triclinic Ag2 As1 O6 V1 (space group P-1), germanium on the arsenic site (Ge_As), 1 out of 4 | r²SCAN+D3(BJ)-ATM | net μ_spin per cell: 1 μ_B | maximum site-projected spin moment: 0.160 μ_B
tetragonal Au2 Ti1 (space group I4/mmm) | r²SCAN | net μ_spin per cell: 4.994 μ_B | maximum site-projected spin moment: 0.489 μ_B
layered LiNbO2, ruthenium on the lithium site (Ru_Li), 1 out of 8 | r²SCAN | net μ_spin per cell: 1 μ_B | maximum site-projected spin moment: 0.685 μ_B
trigonal Br2 Hg1 (space group P-3m1), neutral copper interstitial (Cu_i), 27-atom host supercell | r²SCAN+D3(BJ) (remark: doubtful: the moment doesn't fit the electron count, so bands are partly filled on this k-mesh) | net μ_spin per cell: 0.750 μ_B | maximum site-projected spin moment: 0.227 μ_B
hexagonal Al1 B1 Ba1 F2 O3 (space group P-62c), cadmium on the aluminum site (Cd_Al), 1 out of 6 | r²SCAN | net μ_spin per cell: 1 μ_B | maximum site-projected spin moment: 0.156 μ_B
In3Al4AsSb6 (space group R3m), neutral In vacancy (next to 1 As and 3 Sb), 42-atom cell | r²SCAN (remark: doubtful: the moment doesn't fit the electron count, so bands are partly filled on this k-mesh) | net μ_spin per cell: 0.723 μ_B | maximum site-projected spin moment: 0.188 μ_B
Cl2 Mn1 O2 Sn2, sulfur on the chlorine site (S_Cl) in a sheet, 1 out of 10 | AM05 (remark: not the ground state) | net μ_spin per cell: 24 μ_B | maximum site-projected spin moment: 4.531 μ_B
delafossite AgInO2 (space group R-3m), Sb substituting for Ag, 1 in 7 | LDA (remark: doubtful: the moment doesn't fit the electron count, so bands are partly filled on this k-mesh) | net μ_spin per cell: 1.487 μ_B | maximum site-projected spin moment: 0.799 μ_B
rhombohedral ordered In0.25Al0.75P0.75Sb0.25 (space group R3m), neutral aluminum vacancy (V_Al) (next to 1 P and 3 Sb), 32-atom host supercell | GGA-PBEsol (remark: doubtful) | net μ_spin per cell: 0.276 μ_B | maximum site-projected spin moment: 0.046 μ_B
orthorhombic CaGe2O5, iron on the germanium site (Fe_Ge) (6-fold site), 1 out of 8 | PBEsol+SOC | net μ_spin per cell: 2.001 μ_B | maximum site-projected spin moment: 1.698 μ_B | largest single-atom μ_orb (magnitude): 0.057 μ_B
monoclinic Ge2 N2 O1 (space group Cm), iridium on the germanium site (Ir_Ge), 1 out of 12 | r²SCAN | net μ_spin per cell: 1 μ_B | maximum site-projected spin moment: 0.424 μ_B
NaUO4 (space group R-3m), neutral U vacancy, 24-atom cell | r²SCAN+SOC | net μ_spin per cell: 3.916 μ_B | maximum site-projected spin moment: 0.786 μ_B | largest single-atom μ_orb (magnitude): 0.019 μ_B
tetragonal Np1 O1 S1 (space group P4/nmm), phosphorus on the sulfur site (P_S), 1 out of 8 | HSE06 | net μ_spin per cell: 23 μ_B | maximum site-projected spin moment: 2.742 μ_B
trigonal In1 Si1 Te3 (space group P-31m), thallium on the silicon site (Tl_Si), x_Tl = 25% | TASK (remark: doubtful: the moment doesn't fit the electron count, so bands are partly filled on this k-mesh) | net μ_spin per cell: 0.556 μ_B | maximum site-projected spin moment: 0.051 μ_B
Sc3In3Ga2N8 (space group C2/m), neutral In vacancy (site 2 of 2), 48-atom cell | OFR2 (remark: doubtful: the moment doesn't fit the electron count, so bands are partly filled on this k-mesh) | net μ_spin per cell: 2.548 μ_B | maximum site-projected spin moment: 0.288 μ_B
MnCo2Sn (space group P4/mmm), neutral Mn vacancy, 32-atom cell | r²SCAN (remark: doubtful) | net μ_spin per cell: 40.85 μ_B